Relaxed structures from a DFT study of Al(C2H5)3 adsorbed on Al/Ni-terminated NiAl(110) precovered with 1.2 acac per nm²

They can include metastable forms and reference structures, such as a clean host or a free molecule. Learned potentials proposed many of the starting structures, and made any amorphous part.

A slab (Al57C16H29Ni56O4), relaxed in rev-vdW-DF2 with the first 56 atoms held:
162
Lattice="14.112 0 0 -4.704 11.6418 0 0 0 27.5" pbc="T T F"
Ni 0 0 6
Ni 7.056 0 6
Al 4.704 0.832 6
Al 11.76 0.832 6
Ni 2.352 1.663 6
Ni 9.408 1.663 6
Al 0 2.495 6
Al 7.056 2.495 6
Ni 4.704 3.326 6
Ni 11.76 3.326 6
Al 2.352 4.158 6
Al 9.408 4.158 6
Ni 0 4.989 6
Ni 7.056 4.989 6
Al -2.352 5.821 6
Al 4.704 5.821 6
Ni 2.352 6.652 6
Ni 9.408 6.652 6
Al 0 7.484 6
Al 7.056 7.484 6
Ni -2.352 8.316 6
Ni 4.704 8.316 6
Al 2.352 9.147 6
Al 9.408 9.147 6
Ni 0 9.979 6
Ni 7.056 9.979 6
Al -2.352 10.81 6
Al 4.704 10.81 6
Ni 3.528 0 8.037
Ni 10.584 0 8.037
Al 1.176 0.832 8.037
Al 8.232 0.832 8.037
Ni 5.88 1.663 8.037
Ni 12.936 1.663 8.037
Al 3.528 2.495 8.037
Al 10.584 2.495 8.037
Ni 1.176 3.326 8.037
Ni 8.232 3.326 8.037
Al -1.176 4.158 8.037
Al 5.88 4.158 8.037
Ni 3.528 4.989 8.037
Ni 10.584 4.989 8.037
Al 1.176 5.821 8.037
Al 8.232 5.821 8.037
Ni -1.176 6.652 8.037
Ni 5.88 6.652 8.037
Al 3.528 7.484 8.037
Al 10.584 7.484 8.037
Ni 1.176 8.316 8.037
Ni 8.232 8.316 8.037
Al -1.176 9.147 8.037
Al 5.88 9.147 8.037
Ni -3.528 9.979 8.037
Ni 3.528 9.979 8.037
Al 1.176 10.81 8.037
Al 8.232 10.81 8.037
Ni 9.403 1.657 10.018
Al -0.005 2.472 10.029
Al 9.409 4.152 10.044
Al 4.715 5.832 10.043
Ni 9.402 6.65 10.023
Ni 2.334 6.656 10.047
Al 7.06 7.488 10.047
Ni -2.362 8.334 10.018
Ni 4.71 8.321 10.021
Ni 0.005 9.985 10.031
Ni 2.359 11.634 10.029
Al 4.711 0.836 10.051
Al 11.752 0.828 10.055
Ni 2.373 1.661 10.053
Al 7.058 2.493 10.069
Ni 4.712 3.33 10.149
Ni 11.78 3.335 10.074
Al 2.353 4.154 10.059
Ni -0.007 4.985 10.141
Ni 7.044 4.978 10.079
Al 11.756 5.817 10.052
Al 0.003 7.486 10.059
Al 9.403 9.135 10.056
Al 2.363 9.15 10.057
Ni 7.086 9.993 10.103
Al -2.353 10.813 10.053
Al 4.707 10.805 10.059
Ni 9.386 11.598 10.07
Ni 3.555 0.004 11.949
Ni 12.94 1.635 11.938
Ni 1.145 3.286 11.909
Ni 3.548 5.005 11.909
Ni -1.184 6.645 11.932
Ni 5.872 1.645 11.959
Ni 8.254 3.327 11.964
Ni 10.574 4.978 11.955
Ni 5.902 6.658 11.955
Ni 1.191 8.335 11.957
Ni 8.236 8.31 11.971
Ni -3.537 9.935 11.993
Ni 3.532 9.984 11.987
Ni 5.886 11.628 11.967
Al 1.17 0.802 12.135
Al 8.235 0.836 12.189
Al 10.576 2.47 12.157
Al 8.254 5.825 12.167
Al 3.551 7.486 12.166
Al 10.603 7.466 12.164
Al -1.176 9.132 12.158
Al 5.868 9.127 12.16
Al 1.185 10.812 12.187
Al 3.508 2.483 12.443
Al -1.187 4.124 12.419
Al 5.913 4.154 12.414
Al 1.215 5.817 12.363
Al 8.243 10.813 12.575
O 5.71 4.115 14.231
O 1.031 5.764 14.191
O 3.265 2.622 14.263
O -1.268 4.129 14.258
Al -3.9 9.854 14.38
H 7.022 10.316 14.632
C 8.024 10.78 14.714
H -0.896 10.928 14.719
H 11.852 1.128 14.78
H 8.413 7.151 14.831
H 1.681 0.609 14.931
H 1.141 8.333 14.944
H 6.024 6.64 15.042
H 10.952 7.445 14.984
C 5.153 4.724 15.223
C 0.462 6.348 15.191
C 12.609 0.542 15.323
H 13.551 1.105 15.254
H 0.928 3.109 15.29
C 3.038 3.374 15.282
C -1.527 4.831 15.305
H 10.483 4.582 15.358
C -2.939 11.266 15.418
C 10.246 8.153 15.461
H 8.482 10.104 15.473
C 3.901 4.383 15.738
C 1.16 7.555 15.733
C -1.462 10.954 15.668
C -0.741 5.904 15.755
C 5.924 5.856 15.817
C 8.932 7.437 15.762
H 2.222 7.326 15.911
C 1.757 3.123 16.017
C 11.341 4.441 16.042
H 6.944 5.526 16.06
H -1.323 9.973 16.156
H 3.738 0.068 16.302
H 11.377 3.367 16.28
H 8.23 8.074 16.328
H 12.315 0.501 16.387
H 9.072 6.514 16.354
H -3.372 8.45 16.409
H -3.479 11.347 16.383
H 1.792 2.128 16.488
H 3.565 4.945 16.609
H -1.099 6.437 16.635
H 0.694 7.949 16.645
H 5.444 6.28 16.708
H 1.564 3.882 16.785
H 11.184 5.026 16.956

A slab (Al57C16H29Ni56O4), relaxed in rev-vdW-DF2 with the first 56 atoms held:
162
Lattice="14.112 0 0 -4.704 11.6418 0 0 0 27.5" pbc="T T F"
Ni 0 0 6
Ni 7.056 0 6
Al 4.704 0.832 6
Al 11.76 0.832 6
Ni 2.352 1.663 6
Ni 9.408 1.663 6
Al 0 2.495 6
Al 7.056 2.495 6
Ni 4.704 3.326 6
Ni 11.76 3.326 6
Al 2.352 4.158 6
Al 9.408 4.158 6
Ni 0 4.989 6
Ni 7.056 4.989 6
Al -2.352 5.821 6
Al 4.704 5.821 6
Ni 2.352 6.652 6
Ni 9.408 6.652 6
Al 0 7.484 6
Al 7.056 7.484 6
Ni -2.352 8.316 6
Ni 4.704 8.316 6
Al 2.352 9.147 6
Al 9.408 9.147 6
Ni 0 9.979 6
Ni 7.056 9.979 6
Al -2.352 10.81 6
Al 4.704 10.81 6
Ni 3.528 0 8.037
Ni 10.584 0 8.037
Al 1.176 0.832 8.037
Al 8.232 0.832 8.037
Ni 5.88 1.663 8.037
Ni 12.936 1.663 8.037
Al 3.528 2.495 8.037
Al 10.584 2.495 8.037
Ni 1.176 3.326 8.037
Ni 8.232 3.326 8.037
Al -1.176 4.158 8.037
Al 5.88 4.158 8.037
Ni 3.528 4.989 8.037
Ni 10.584 4.989 8.037
Al 1.176 5.821 8.037
Al 8.232 5.821 8.037
Ni -1.176 6.652 8.037
Ni 5.88 6.652 8.037
Al 3.528 7.484 8.037
Al 10.584 7.484 8.037
Ni 1.176 8.316 8.037
Ni 8.232 8.316 8.037
Al -1.176 9.147 8.037
Al 5.88 9.147 8.037
Ni -3.528 9.979 8.037
Ni 3.528 9.979 8.037
Al 1.176 10.81 8.037
Al 8.232 10.81 8.037
Ni 9.403 1.657 10.018
Al -0.004 2.473 10.029
Al 9.41 4.153 10.043
Al 4.715 5.833 10.042
Ni 2.333 6.657 10.047
Ni 9.403 6.65 10.022
Al 7.061 7.489 10.046
Ni -2.363 8.336 10.019
Ni 4.71 8.322 10.02
Ni 0.004 9.986 10.032
Ni 2.359 11.634 10.029
Al 4.71 0.836 10.051
Al 11.752 0.828 10.055
Ni 2.373 1.661 10.053
Al 7.057 2.493 10.069
Ni 4.711 3.33 10.148
Ni 11.781 3.336 10.073
Al 2.353 4.154 10.059
Ni -0.007 4.986 10.141
Ni 7.045 4.978 10.08
Al 11.756 5.819 10.052
Al 0.002 7.487 10.06
Al 9.403 9.136 10.057
Al 2.362 9.151 10.057
Ni 7.087 9.994 10.103
Al -2.353 10.815 10.054
Al 4.707 10.806 10.059
Ni 9.387 11.599 10.07
Ni 12.94 1.638 11.938
Ni 1.144 3.286 11.909
Ni 3.55 5.007 11.908
Ni -1.185 6.647 11.933
Ni 3.555 0.006 11.951
Ni 5.87 1.646 11.958
Ni 8.257 3.328 11.962
Ni 10.575 4.98 11.956
Ni 5.902 6.66 11.955
Ni 1.191 8.336 11.957
Ni 8.235 8.31 11.971
Ni -3.536 9.938 11.994
Ni 3.532 9.986 11.987
Ni 5.884 11.629 11.966
Al 1.17 0.804 12.137
Al 8.234 0.838 12.188
Al 10.577 2.471 12.157
Al 8.255 5.827 12.167
Al 3.551 7.487 12.166
Al 10.602 7.468 12.164
Al -1.176 9.133 12.158
Al 5.867 9.129 12.16
Al 1.185 10.813 12.187
Al 3.507 2.487 12.445
Al -1.187 4.125 12.421
Al 5.914 4.155 12.408
Al 1.215 5.819 12.361
Al 8.242 10.815 12.575
O 5.739 4.122 14.227
O 1.034 5.769 14.189
O 3.282 2.65 14.265
O -1.264 4.13 14.26
Al -3.887 9.888 14.383
H 7.025 10.292 14.634
C 8.015 10.779 14.713
H -0.911 11.051 14.7
H 11.796 1.105 14.784
H 8.467 7.165 14.847
H 1.629 0.669 14.924
H 1.131 8.341 14.932
H 11.001 7.495 15
H 6.082 6.639 15.058
H 13.497 1.126 15.249
C 5.194 4.73 15.226
C 0.465 6.353 15.188
C 12.57 0.538 15.323
H 0.953 3.143 15.302
C 3.064 3.401 15.286
C -1.518 4.828 15.311
H 10.493 4.573 15.381
C -2.959 11.329 15.411
C 10.286 8.195 15.474
H 8.491 10.116 15.473
C 3.939 4.401 15.743
C 1.157 7.566 15.724
C -1.472 11.058 15.652
C 5.982 5.848 15.825
C -0.734 5.905 15.757
C 8.98 7.462 15.778
H 2.222 7.345 15.899
C 1.784 3.16 16.026
C 11.357 4.431 16.056
H 7.001 5.504 16.053
H -1.303 10.081 16.137
H 3.711 0.184 16.286
H 11.399 3.356 16.289
H 8.269 8.092 16.339
H 12.281 0.491 16.387
H 9.132 6.545 16.374
H -3.337 8.503 16.421
H -3.496 11.397 16.379
H 1.817 2.169 16.504
H 3.613 4.962 16.619
H -1.091 6.436 16.639
H 0.692 7.96 16.636
H 5.517 6.267 16.726
H 1.597 3.925 16.79
H 11.206 5.01 16.974

A slab (Al57C16H29Ni56O4), relaxed in rev-vdW-DF2 with the first 56 atoms held:
162
Lattice="14.112 0 0 -4.704 11.6418 0 0 0 27.5" pbc="T T F"
Ni 0 0 6
Ni 7.056 0 6
Al 4.704 0.832 6
Al 11.76 0.832 6
Ni 2.352 1.663 6
Ni 9.408 1.663 6
Al 0 2.495 6
Al 7.056 2.495 6
Ni 4.704 3.326 6
Ni 11.76 3.326 6
Al 2.352 4.158 6
Al 9.408 4.158 6
Ni 0 4.989 6
Ni 7.056 4.989 6
Al -2.352 5.821 6
Al 4.704 5.821 6
Ni 2.352 6.652 6
Ni 9.408 6.652 6
Al 0 7.484 6
Al 7.056 7.484 6
Ni -2.352 8.316 6
Ni 4.704 8.316 6
Al 2.352 9.147 6
Al 9.408 9.147 6
Ni 0 9.979 6
Ni 7.056 9.979 6
Al -2.352 10.81 6
Al 4.704 10.81 6
Ni 3.528 0 8.037
Ni 10.584 0 8.037
Al 1.176 0.832 8.037
Al 8.232 0.832 8.037
Ni 5.88 1.663 8.037
Ni 12.936 1.663 8.037
Al 3.528 2.495 8.037
Al 10.584 2.495 8.037
Ni 1.176 3.326 8.037
Ni 8.232 3.326 8.037
Al -1.176 4.158 8.037
Al 5.88 4.158 8.037
Ni 3.528 4.989 8.037
Ni 10.584 4.989 8.037
Al 1.176 5.821 8.037
Al 8.232 5.821 8.037
Ni -1.176 6.652 8.037
Ni 5.88 6.652 8.037
Al 3.528 7.484 8.037
Al 10.584 7.484 8.037
Ni 1.176 8.316 8.037
Ni 8.232 8.316 8.037
Al -1.176 9.147 8.037
Al 5.88 9.147 8.037
Ni -3.528 9.979 8.037
Ni 3.528 9.979 8.037
Al 1.176 10.81 8.037
Al 8.232 10.81 8.037
Al 4.709 0.848 10.046
Ni 9.4 1.651 10.026
Al 7.052 2.492 10.045
Ni 4.707 3.334 10.027
Ni 11.76 3.322 9.999
Ni 0.008 5.013 10.022
Al 11.753 5.813 10.035
Al 7.031 7.482 10.036
Ni 4.667 8.326 10.037
Ni 0.017 9.983 10.041
Ni 7.056 9.995 10.05
Al -2.339 10.82 10.027
Ni 2.359 11.624 10.044
Ni 0.002 0.007 10.133
Al 11.755 0.829 10.059
Ni 2.335 1.656 10.077
Al 0.005 2.506 10.059
Al 9.405 4.149 10.063
Al 2.361 4.162 10.052
Ni 7.071 5.001 10.075
Al 4.696 5.817 10.054
Ni 9.399 6.648 10.143
Ni 2.35 6.665 10.057
Al 0.038 7.518 10.127
Ni -2.348 8.295 10.051
Al 2.316 9.126 10.133
Al 9.409 9.146 10.057
Al 4.698 10.802 10.057
Ni 3.535 0.009 11.945
Ni 12.93 1.664 11.937
Ni 10.603 4.98 11.938
Ni -1.223 6.612 11.926
Ni 8.197 8.299 11.906
Ni -3.498 10.008 11.907
Ni 5.892 1.686 11.971
Ni 1.187 3.338 11.962
Ni 8.221 3.303 11.959
Ni 3.522 4.998 11.996
Ni 5.877 6.645 11.956
Ni 3.522 9.983 12.028
Ni 5.871 11.639 11.963
Al 1.179 5.804 12.133
Al -1.184 9.176 12.113
Al 1.166 10.863 12.139
Al 8.24 0.83 12.177
Al 3.547 2.506 12.174
Al 10.589 2.496 12.183
Al -1.178 4.131 12.169
Al 5.865 4.157 12.18
Al 3.544 7.471 12.169
Al 5.865 9.133 12.165
Al 1.203 0.841 12.422
Al 8.225 5.79 12.391
Al 10.584 7.505 12.386
Al 8.223 10.779 12.379
Ni 1.152 8.339 12.488
O 8.372 5.886 14.206
O 10.575 7.662 14.212
O 8.308 10.819 14.217
O 1.138 0.883 14.26
Al 2.631 9.466 14.281
H -0.971 6.604 14.352
C 0.475 8.254 14.459
H -0.303 9.03 14.587
H 1.01 11.527 14.793
H 8.054 0.958 14.88
H 0.655 6.095 14.854
C -0.085 6.908 14.935
H 4.812 8.246 15.01
H 1.21 3.394 15.137
H 5.862 11.347 15.14
H 3.139 6.338 15.243
C 0.529 1.4 15.27
H 5.99 6.111 15.31
C 8.073 6.5 15.296
C 10.019 8.079 15.293
H 1.188 8.525 15.274
H -3.277 10.038 15.299
C 1.858 11.039 15.309
C 7.962 11.503 15.252
C 3.838 8.402 15.508
C 7.578 0.456 15.743
C 13.422 0.922 15.773
C 8.829 7.556 15.823
C 1.198 2.586 15.893
C 6.658 11.119 15.874
C 6.847 6.008 15.999
H -0.391 6.963 15.998
C -3.368 9.187 15.998
H 6.625 10.03 16.034
H 2.252 2.351 16.108
C 3.318 7.065 16.055
H 6.953 4.931 16.207
H -2.344 8.86 16.238
H 1.418 10.569 16.212
H 8.391 0.017 16.344
H 7.119 1.258 16.346
H 4.04 9.092 16.352
H 2.368 7.184 16.599
H 13.023 1.423 16.655
H 11.156 0.008 16.812
H 0.694 2.938 16.801
H 4.027 6.594 16.758
H 8.483 7.985 16.764
H 6.638 6.55 16.929
H 10.237 9.512 16.914

A slab (Al57C16H29Ni56O4), relaxed in rev-vdW-DF2 with the first 56 atoms held:
162
Lattice="14.112 0 0 -4.704 11.6418 0 0 0 27.5" pbc="T T F"
Ni 0 0 6
Ni 7.056 0 6
Al 4.704 0.832 6
Al 11.76 0.832 6
Ni 2.352 1.663 6
Ni 9.408 1.663 6
Al 0 2.495 6
Al 7.056 2.495 6
Ni 4.704 3.326 6
Ni 11.76 3.326 6
Al 2.352 4.158 6
Al 9.408 4.158 6
Ni 0 4.989 6
Ni 7.056 4.989 6
Al -2.352 5.821 6
Al 4.704 5.821 6
Ni 2.352 6.652 6
Ni 9.408 6.652 6
Al 0 7.484 6
Al 7.056 7.484 6
Ni -2.352 8.316 6
Ni 4.704 8.316 6
Al 2.352 9.147 6
Al 9.408 9.147 6
Ni 0 9.979 6
Ni 7.056 9.979 6
Al -2.352 10.81 6
Al 4.704 10.81 6
Ni 3.528 0 8.037
Ni 10.584 0 8.037
Al 1.176 0.832 8.037
Al 8.232 0.832 8.037
Ni 5.88 1.663 8.037
Ni 12.936 1.663 8.037
Al 3.528 2.495 8.037
Al 10.584 2.495 8.037
Ni 1.176 3.326 8.037
Ni 8.232 3.326 8.037
Al -1.176 4.158 8.037
Al 5.88 4.158 8.037
Ni 3.528 4.989 8.037
Ni 10.584 4.989 8.037
Al 1.176 5.821 8.037
Al 8.232 5.821 8.037
Ni -1.176 6.652 8.037
Ni 5.88 6.652 8.037
Al 3.528 7.484 8.037
Al 10.584 7.484 8.037
Ni 1.176 8.316 8.037
Ni 8.232 8.316 8.037
Al -1.176 9.147 8.037
Al 5.88 9.147 8.037
Ni -3.528 9.979 8.037
Ni 3.528 9.979 8.037
Al 1.176 10.81 8.037
Al 8.232 10.81 8.037
Ni 9.408 1.681 10.002
Al 0.007 2.493 10.042
Al 7.052 2.483 10.036
Ni -0.024 5.001 10.04
Al 4.7 5.819 10.041
Ni 9.425 6.645 10.023
Ni 2.337 6.659 10.013
Al 7.057 7.482 10.03
Ni -2.34 8.298 10.035
Ni -0.003 9.97 10.037
Al -2.35 10.813 10.034
Ni 2.354 11.629 10.017
Al 4.705 0.826 10.066
Al 11.764 0.83 10.053
Ni 2.373 1.676 10.064
Ni 11.764 3.341 10.063
Al 2.345 4.159 10.054
Al 9.449 4.185 10.121
Ni 7.052 4.964 10.066
Al 11.73 5.799 10.129
Al -0.001 7.482 10.075
Ni 4.714 8.329 10.063
Al 2.344 9.139 10.057
Al 9.411 9.155 10.051
Ni 7.053 9.973 10.15
Al 4.701 10.811 10.058
Ni 9.394 11.637 10.067
Ni 4.706 3.326 10.166
Ni 5.912 1.656 11.945
Ni 8.199 3.289 11.921
Ni 3.529 4.997 11.933
Ni 5.874 6.658 11.92
Ni 8.227 8.302 11.927
Ni -3.5 10.001 11.942
Ni 5.874 11.631 11.939
Ni 12.946 1.676 11.958
Ni 1.183 3.32 11.96
Ni -1.186 6.648 12.026
Ni 1.186 8.321 11.997
Ni 3.507 9.967 11.957
Ni -1.185 11.615 11.961
Al 10.583 2.448 12.123
Al 8.223 5.849 12.101
Al 10.563 7.525 12.124
Al 1.18 0.838 12.165
Al 8.241 0.815 12.188
Al -1.132 4.141 12.167
Al 1.184 5.817 12.178
Al 3.516 7.461 12.167
Al -1.169 9.139 12.186
Al 1.175 10.818 12.189
Al 3.526 2.46 12.39
Al 5.901 4.165 12.431
Al 5.866 9.116 12.415
Al 8.256 10.807 12.411
Ni 10.61 4.963 12.452
O 3.781 2.655 14.193
O 8.194 10.776 14.247
O 6.026 4.361 14.257
Al -2.188 6.15 14.277
O 5.841 9.187 14.252
H 9.022 4.711 14.389
C 10.12 4.665 14.483
H 9.957 2.493 14.691
H 10.408 8.33 14.68
H 0.924 6.384 15.034
H 11.568 3.112 15.092
H -0.509 4.291 15.086
H 3.433 9.951 15.113
H 1.345 3.065 15.167
C 10.494 3.338 15.155
H 10.272 5.48 15.233
C -2.883 7.816 15.214
H -2.035 8.528 15.163
H 13.397 1.474 15.333
C 3.443 3.291 15.258
C 5.447 4.791 15.322
C 5.541 9.928 15.261
C 7.659 11.267 15.306
H 6.241 6.757 15.374
C -0.889 5.238 15.511
C 4.217 4.321 15.811
C 6.388 10.914 15.787
C 2.157 2.869 15.892
C 0.286 6.144 15.903
C 4.195 9.681 15.869
C 13.193 0.642 16.031
C 6.181 5.881 16.045
H 2.174 1.78 16.058
H 4.063 8.605 16.065
H 10.215 3.341 16.226
H 7.218 5.563 16.238
H 0.056 0.197 16.284
H -0.06 7.108 16.311
H -1.46 4.954 16.417
H 3.848 4.775 16.73
H 0.941 5.684 16.665
C 10.82 7.598 16.68
H 6.043 11.431 16.682
H 1.943 3.393 16.831
H 9.918 6.968 16.764
H 4.023 10.257 16.786
H 12.711 1.026 16.938
H 5.701 6.169 16.988
H 10.587 8.55 17.19
H -2.499 7.104 17.263

A slab (Al57C16H29Ni56O4), relaxed in rev-vdW-DF2 with the first 56 atoms held:
162
Lattice="14.112 0 0 -4.704 11.6418 0 0 0 27.5" pbc="T T F"
Ni 0 0 6
Ni 7.056 0 6
Al 4.704 0.832 6
Al 11.76 0.832 6
Ni 2.352 1.663 6
Ni 9.408 1.663 6
Al 0 2.495 6
Al 7.056 2.495 6
Ni 4.704 3.326 6
Ni 11.76 3.326 6
Al 2.352 4.158 6
Al 9.408 4.158 6
Ni 0 4.989 6
Ni 7.056 4.989 6
Al -2.352 5.821 6
Al 4.704 5.821 6
Ni 2.352 6.652 6
Ni 9.408 6.652 6
Al 0 7.484 6
Al 7.056 7.484 6
Ni -2.352 8.316 6
Ni 4.704 8.316 6
Al 2.352 9.147 6
Al 9.408 9.147 6
Ni 0 9.979 6
Ni 7.056 9.979 6
Al -2.352 10.81 6
Al 4.704 10.81 6
Ni 3.528 0 8.037
Ni 10.584 0 8.037
Al 1.176 0.832 8.037
Al 8.232 0.832 8.037
Ni 5.88 1.663 8.037
Ni 12.936 1.663 8.037
Al 3.528 2.495 8.037
Al 10.584 2.495 8.037
Ni 1.176 3.326 8.037
Ni 8.232 3.326 8.037
Al -1.176 4.158 8.037
Al 5.88 4.158 8.037
Ni 3.528 4.989 8.037
Ni 10.584 4.989 8.037
Al 1.176 5.821 8.037
Al 8.232 5.821 8.037
Ni -1.176 6.652 8.037
Ni 5.88 6.652 8.037
Al 3.528 7.484 8.037
Al 10.584 7.484 8.037
Ni 1.176 8.316 8.037
Ni 8.232 8.316 8.037
Al -1.176 9.147 8.037
Al 5.88 9.147 8.037
Ni -3.528 9.979 8.037
Ni 3.528 9.979 8.037
Al 1.176 10.81 8.037
Al 8.232 10.81 8.037
Al 4.717 0.84 10.042
Ni 9.412 1.668 10.041
Ni 11.754 3.325 10.038
Ni -0.012 4.99 10.009
Ni 7.064 4.99 10.037
Ni 2.361 6.65 10.005
Ni 9.402 6.648 10.038
Ni 4.716 8.317 10.031
Al 9.392 9.135 10.041
Ni 7.053 9.974 10.04
Ni 0.003 0.005 10.061
Al 11.754 0.825 10.06
Ni 2.348 1.672 10.127
Al -0.009 2.488 10.057
Al 7.068 2.502 10.054
Ni 4.694 3.325 10.073
Al 2.355 4.163 10.063
Al 9.409 4.159 10.071
Al 4.718 5.829 10.051
Al 11.748 5.815 10.057
Al -0.007 7.476 10.053
Al 7.057 7.48 10.072
Ni -2.345 8.321 10.071
Al 2.361 9.151 10.065
Ni 0.006 9.972 10.133
Al -2.356 10.809 10.07
Al 4.715 10.82 10.051
Ni 2.349 11.633 10.072
Ni 3.566 0.029 11.917
Ni 5.886 1.672 11.948
Ni 1.161 3.327 11.931
Ni 3.549 5.026 11.946
Ni 1.171 8.287 11.924
Ni -3.571 9.948 11.933
Ni 12.92 1.657 11.966
Ni 8.238 3.33 11.993
Ni 10.59 4.984 11.996
Ni -1.188 6.63 11.955
Ni 5.875 6.652 11.994
Ni 8.233 8.312 11.99
Ni 3.575 9.992 11.951
Ni 5.878 11.641 11.993
Al 8.245 0.849 12.182
Al 10.587 2.494 12.197
Al -1.167 4.152 12.19
Al 5.904 4.167 12.173
Al 1.174 5.816 12.17
Al 8.232 5.821 12.198
Al 3.52 7.496 12.175
Al 10.568 7.466 12.175
Al 5.886 9.142 12.197
Al 8.214 10.8 12.18
Al 1.167 0.791 12.366
Al 3.554 2.508 12.404
Al -1.206 9.153 12.379
Al 1.2 10.829 12.382
O 1.356 0.922 14.199
O 3.447 2.818 14.223
O -1.159 9.147 14.204
O 1.283 10.582 14.182
H 12.975 1.568 15.014
H 3.65 9.8 15.114
C 0.952 1.549 15.238
H 2.874 5.335 15.151
H -1.613 6.72 15.226
C -0.631 8.594 15.243
C 1.536 9.852 15.208
C 2.829 3.238 15.257
H 4.627 0.66 15.479
C 0.649 8.894 15.725
H 13.591 0.116 15.818
C -0.403 1.208 15.762
C 1.714 2.58 15.846
C 3.273 4.551 15.825
H 4.366 4.64 15.798
C 2.87 10.072 15.85
H 5.654 2.908 15.876
C -1.479 7.566 15.926
H -2.48 7.982 16.115
H 3.003 11.143 16.064
H 6.876 1.685 16.176
C 4.811 0.989 16.517
C 5.903 2.064 16.537
H -2.718 10.686 16.458
H 0.97 8.366 16.622
H -0.616 1.665 16.736
H 1.231 3.107 16.671
H 2.896 4.724 16.84
H 3.006 9.486 16.767
H -1.041 7.205 16.863
H 5.19 0.081 17.034
Al 3.049 1.223 17.405
H 6.069 2.474 17.547
C -2.694 11.158 17.458
H -3.746 11.316 17.752
H -0.983 9.985 18.197
C -2.027 10.208 18.472
H -2.551 9.24 18.556
H 0.784 3.118 18.83
H 3.333 3.397 18.811
C 2.864 2.412 18.991
C 1.443 2.595 19.546
H -2.006 10.643 19.485
H 0.965 1.626 19.761
H 3.497 1.948 19.773
H 1.417 3.184 20.478

A slab (Al57C16H29Ni56O4), relaxed in rev-vdW-DF2 with the first 56 atoms held:
162
Lattice="14.112 0 0 -4.704 11.6418 0 0 0 32.5" pbc="T T F"
Ni 0 0 6
Ni 7.056 0 6
Al 4.704 0.832 6
Al 11.76 0.832 6
Ni 2.352 1.663 6
Ni 9.408 1.663 6
Al 0 2.495 6
Al 7.056 2.495 6
Ni 4.704 3.326 6
Ni 11.76 3.326 6
Al 2.352 4.158 6
Al 9.408 4.158 6
Ni 0 4.989 6
Ni 7.056 4.989 6
Al -2.352 5.821 6
Al 4.704 5.821 6
Ni 2.352 6.652 6
Ni 9.408 6.652 6
Al 0 7.484 6
Al 7.056 7.484 6
Ni -2.352 8.316 6
Ni 4.704 8.316 6
Al 2.352 9.147 6
Al 9.408 9.147 6
Ni 0 9.979 6
Ni 7.056 9.979 6
Al -2.352 10.81 6
Al 4.704 10.81 6
Ni 3.528 0 8.037
Ni 10.584 0 8.037
Al 1.176 0.832 8.037
Al 8.232 0.832 8.037
Ni 5.88 1.663 8.037
Ni 12.936 1.663 8.037
Al 3.528 2.495 8.037
Al 10.584 2.495 8.037
Ni 1.176 3.326 8.037
Ni 8.232 3.326 8.037
Al -1.176 4.158 8.037
Al 5.88 4.158 8.037
Ni 3.528 4.989 8.037
Ni 10.584 4.989 8.037
Al 1.176 5.821 8.037
Al 8.232 5.821 8.037
Ni -1.176 6.652 8.037
Ni 5.88 6.652 8.037
Al 3.528 7.484 8.037
Al 10.584 7.484 8.037
Ni 1.176 8.316 8.037
Ni 8.232 8.316 8.037
Al -1.176 9.147 8.037
Al 5.88 9.147 8.037
Ni -3.528 9.979 8.037
Ni 3.528 9.979 8.037
Al 1.176 10.81 8.037
Al 8.232 10.81 8.037
Ni 9.414 1.665 10.04
Al 7.075 2.507 10.04
Ni 11.754 3.324 10.037
Ni -0.009 4.992 10.014
Ni 7.062 4.992 10.039
Ni 9.402 6.646 10.037
Ni 2.361 6.651 10.018
Ni 4.712 8.317 10.038
Al 9.39 9.133 10.04
Ni 7.05 9.974 10.039
Ni 0.002 0.007 10.062
Al 4.716 0.84 10.054
Al 11.753 0.824 10.057
Ni 2.346 1.673 10.131
Al -0.007 2.49 10.06
Ni 4.7 3.329 10.055
Al 2.357 4.163 10.061
Al 9.409 4.157 10.072
Al 4.716 5.828 10.058
Al 11.75 5.813 10.059
Al -0.002 7.478 10.062
Al 7.056 7.482 10.072
Ni -2.344 8.316 10.069
Al 2.359 9.15 10.062
Ni 0.004 9.973 10.13
Al -2.364 10.802 10.051
Al 4.711 10.815 10.059
Ni 2.349 11.634 10.069
Ni 5.922 1.691 11.927
Ni 1.169 3.335 11.937
Ni 1.185 8.303 11.945
Ni -3.565 9.949 11.925
Ni -1.18 11.639 11.895
Ni 12.915 1.656 11.961
Ni 8.231 3.323 11.993
Ni 3.54 5.013 11.959
Ni 10.589 4.98 11.995
Ni -1.183 6.627 11.959
Ni 5.878 6.655 11.997
Ni 8.236 8.311 11.993
Ni 3.547 9.979 11.965
Ni 5.884 11.64 11.993
Al 8.255 0.837 12.178
Al 10.585 2.493 12.196
Al -1.167 4.146 12.19
Al 5.895 4.17 12.173
Al 1.177 5.817 12.183
Al 8.233 5.818 12.196
Al 3.523 7.49 12.191
Al 10.57 7.462 12.173
Al 5.883 9.145 12.198
Al 8.217 10.797 12.174
Al 1.163 0.805 12.389
Al 3.56 2.499 12.372
Al -1.192 9.12 12.376
Al 1.203 10.818 12.385
O 1.144 0.826 14.232
O 3.468 2.46 14.209
O -1.218 9.234 14.199
O 1.077 10.891 14.207
H 3.613 4.98 15.091
H 6.07 1.684 15.19
C 2.904 2.997 15.235
H -3.626 9.719 15.163
C -1.521 9.926 15.24
C 0.51 11.39 15.248
C 0.874 1.525 15.277
H 12.873 1.453 15.263
C 1.684 2.559 15.77
C 3.621 4.164 15.839
C -0.723 10.956 15.755
C 5.962 0.86 15.919
C -2.817 9.564 15.9
C -0.419 1.196 15.959
H 4.679 3.912 16.006
H 13.623 0.111 16.131
H -2.818 8.491 16.147
H 6.979 0.523 16.168
H -1.088 11.46 16.65
H 1.329 3.076 16.661
H 5.458 1.226 16.823
H 3.163 4.515 16.771
H -3.014 10.154 16.802
H -0.556 1.739 16.902
H 2.132 0.537 18.725
H 2.384 2.95 18.948
H 1.646 4.561 19.033
H -1.589 10.737 19.042
H -3.292 10.768 19.517
C -2.378 11.382 19.463
C 1.987 3.707 19.642
H -0.002 2.867 19.898
H 2.841 4.063 20.24
C 0.868 3.136 20.53
H 3.665 0.872 20.742
C 2.715 0.315 20.842
H 0.48 3.92 21.205
H -1.776 11.131 21.54
Al 1.33 1.522 21.576
H 13.376 1.174 23.007
C 0.344 1.102 23.234
H -4.251 10.55 23.22
C -4.048 11.393 23.898
H 0.519 1.926 23.952
H -2.988 11.318 24.184
H 9.469 11.224 24.81
